Calculated properties

When ScNiLaS₃ (#11) is calculated with r2SCAN, the La 5d PDOS at E_F (states/eV/La atom) is 0.18, the La 4f PDOS at E_F (states/eV/La atom) is 0.042, the Ni 3d PDOS at E_F (states/eV/Ni atom) is 0.44, the Sc 3d PDOS at E_F (states/eV/Sc atom) is 0.20 and the S 3p PDOS at E_F (states/eV/S atom) is 0.052. When ZnSbF₆ (#148) is calculated with r2SCAN, the G is 21.4 GPa, the Young's modulus E is 43.4 GPa, the negative ratio of transverse to axial strain is 0.01, the calculated density is 4.33 g/cm3, the bulk modulus is 10.4 GPa and the A_U is 4.5.